Crystal & Symmetry & System & Functional & Remark & Result \\
\hline
alpha-quartz germanium oxide & P3$_1$21 & B$_{\mathrm{i}}$, under the most favourable growth conditions for the dopant, Δμ_B = -2.39 eV relative to the elemental phase & r²SCAN with HSE06 band edges & a lower state may be missing; not converged with the cell's size; the guest may have taken a host atom's site; not checked against measurements & formation energy in the +1 charge state with the Fermi level at the valence band maximum -1.56 eV; defect formation energy E^f for a mid-gap Fermi level 1.18 eV \\
rutile stannic oxide & - & C$_{\mathrm{i}}$, under the most favourable growth conditions for the dopant, Δμ_C = 0 eV relative to the elemental phase & r²SCAN with HSE06 band edges & a lower state may be missing; not checked against measurements & formation energy in the +2 charge state with the Fermi level at the valence band maximum -0.26 eV \\
ordered Ge$_{0.25}$Si$_{0.75}$ & P-4m2 & Sc$_{\mathrm{Ge}}$, ordered alloy, under the most favorable growth conditions for the defect, Δμ_Sc = -1.79 eV and Δμ_Ge = 0 eV relative to the elemental phases & r²SCAN with HSE06 band edges & not checked against measurements & formation energy in the +1 charge state with the Fermi level at the valence band maximum 3.78 eV; formation energy in the 0 charge state with the Fermi level at the valence band maximum 3.96 eV; formation energy in the -1 charge state with the Fermi level at the valence band maximum 4.31 eV; defect formation energy E^f for a mid-gap Fermi level 3.85 eV \\
3C-SiC & F-43m & Cd on Si's site, in the growth that favours it most, with chemical potentials relative to the elements of 0 eV for Cd and -0.59 eV for Si & r²SCAN with HSE06 band edges & not converged with the cell's size; not checked against measurements & formation energy in the 0 charge state with the Fermi level at the valence band maximum 5.61 eV; formation energy in the -1 charge state with the Fermi level at the valence band maximum 6.87 eV; formation energy in the -2 charge state with the Fermi level at the valence band maximum 8.57 eV; defect formation energy E^f for a mid-gap Fermi level 5.61 eV \\
molybdenite (molybdenum(IV) sulfide) & P6$_3$/mmc & Y$_{\mathrm{Mo}}$, dopant-favourable growth limit, (Δμ_Y, Δμ_Mo) = (-5.95, -2.81) eV with respect to the elements & r²SCAN+rVV10 with HSE06 band edges & not checked against measurements & formation energy in the 0 charge state with the Fermi level at the valence band maximum 3.98 eV; formation energy in the -1 charge state with the Fermi level at the valence band maximum 4.15 eV; formation energy in the -2 charge state with the Fermi level at the valence band maximum 5.07 eV; formation energy in the -3 charge state with the Fermi level at the valence band maximum 6.50 eV; defect formation energy E^f for a mid-gap Fermi level 3.41 eV \\
monoclinic zirconium oxide & - & Fe$_{\mathrm{Zr}}$, dopant-favourable growth limit, (Δμ_Fe, Δμ_Zr) = (-2.59, -9.04) eV with respect to the elements & r²SCAN with HSE06 band edges & not checked against measurements & formation energy in the +2 charge state with the Fermi level at the valence band maximum 0.32 eV; formation energy in the +1 charge state with the Fermi level at the valence band maximum 0.93 eV; formation energy in the 0 charge state with the Fermi level at the valence band maximum 2.08 eV; formation energy in the -1 charge state with the Fermi level at the valence band maximum 3.37 eV; formation energy in the -2 charge state with the Fermi level at the valence band maximum 7.09 eV; defect formation energy E^f for a mid-gap Fermi level 0.77 eV \\
magnesia & Fm-3m & C$_{\mathrm{Mg}}$, dopant-favourable growth limit, (Δμ_C, Δμ_Mg) = (0, -3.4) eV with respect to the elements & r²SCAN with HSE06 band edges & not checked against measurements & formation energy in the +2 charge state with the Fermi level at the valence band maximum -0.37 eV; formation energy in the +1 charge state with the Fermi level at the valence band maximum 2.49 eV; formation energy in the 0 charge state with the Fermi level at the valence band maximum 6.34 eV; formation energy in the -1 charge state with the Fermi level at the valence band maximum 11.19 eV; formation energy in the -2 charge state with the Fermi level at the valence band maximum 15.93 eV; defect formation energy E^f for a mid-gap Fermi level 5.76 eV \\
wurtzite aluminum nitride & P6$_3$mc & La$_{\mathrm{Al}}$, dopant-favourable growth limit, (Δμ_La, Δμ_Al) = (-2.05, -2.23) eV with respect to the elements & r²SCAN with HSE06 band edges + a polaron self-interaction correction & not converged with the cell's size; not checked against measurements & formation energy in the +1 charge state with the Fermi level at the valence band maximum 2.25 eV \\
wurtzite gallium(III) nitride & P6$_3$mc & Pt$_{\mathrm{Ga}}$, Δμ$_i$ = 0 for all elements, relative to the elemental phases & HSE & a hybrid suits this metal reservoir poorly; not checked against measurements & formation energy in the -2 charge state with the Fermi level at the valence band maximum 11.07 eV \\
β-silicon nitride & P6$_3$/m & Br$_{\mathrm{N}}$, 2c site, 3 Si neighbors, mean distance 1.73 Å, chemical potentials giving the lowest formation energy: Δμ(Br) = -1.15 eV, Δμ(N) = -2.23 eV (elemental references) & r²SCAN with HSE06 band edges & not converged with the cell's size; not checked against measurements & formation energy in the +2 charge state with the Fermi level at the valence band maximum 1.13 eV; formation energy in the +1 charge state with the Fermi level at the valence band maximum 3.52 eV; formation energy in the 0 charge state with the Fermi level at the valence band maximum 6.68 eV; defect formation energy E^f for a mid-gap Fermi level 6.40 eV \\
α-GeTe & R3m & interstitial Cr, in the growth that favours it most, with chemical potentials relative to the elements of -1.27 eV for Cr & r²SCAN+rVV10 with HSE06 band edges & a lower state may be missing; the defect may not keep this charge in a larger cell; not checked against measurements & formation energy in the +4 charge state with the Fermi level at the valence band maximum 2.72 eV; formation energy in the +3 charge state with the Fermi level at the valence band maximum 2.21 eV \\
α-AlF3 & R-3c & interstitial Cl, in the growth that favours it most, with chemical potentials relative to the elements of -1.2 eV for Cl & r²SCAN with HSE06 band edges & a lower state may be missing; the defect may not keep this charge in a larger cell; an unsure finite-size correction; not checked against measurements & formation energy in the +4 charge state with the Fermi level at the valence band maximum 1.05 eV \\
ordered Hf$_{0.5}$Zr$_{0.5}$O$_2$ & Cmmm & W$_{\mathrm{i}}$, Δμ$_i$ = 0 for all elements, relative to the elemental phases & HSE & a lower state may be missing; a hybrid suits this metal reservoir poorly; not checked against measurements & formation energy in the +1 charge state with the Fermi level at the valence band maximum 1.81 eV; formation energy in the 0 charge state with the Fermi level at the valence band maximum 5.94 eV; formation energy in the -2 charge state with the Fermi level at the valence band maximum 15.54 eV; formation energy in the -4 charge state with the Fermi level at the valence band maximum 25.58 eV \\
zinc orthostannate & P4$_1$22 & Hf$_{\mathrm{Zn}}$, substitutional 4a site bonded to 6 O, mean bond length at the site 2.13 Å, chemical-potential limit that minimises the formation energy, μ_Hf − μ_Hf(elemental) = -5.8 eV, μ_Zn − μ_Zn(elemental) = -0.48 eV & r²SCAN with HSE06 band edges + a hydrogenic model with r²SCAN's band mass & not checked against measurements & formation energy in the +1 charge state with the Fermi level at the valence band maximum -1.27 eV; formation energy in the 0 charge state with the Fermi level at the valence band maximum 1.98 eV \\
α-gallia & R-3c & Sc$_{\mathrm{Ga}}$, dopant-favourable growth limit, (Δμ_Sc, Δμ_Ga) = (-4.7, -0.17) eV with respect to the elements & r²SCAN with HSE06 band edges & not checked against measurements & formation energy in the 0 charge state with the Fermi level at the valence band maximum 0.53 eV; defect formation energy E^f for a mid-gap Fermi level 0.53 eV \\
rutile titania & P4$_2$/mnm & As$_{\mathrm{i}}$, under the most favourable growth conditions for the dopant, Δμ_As = 0 eV relative to the elemental phase & r²SCAN with HSE06 band edges + a polaron self-interaction correction & a lower state may be missing; not checked against measurements & formation energy in the 0 charge state with the Fermi level at the valence band maximum 5.40 eV \\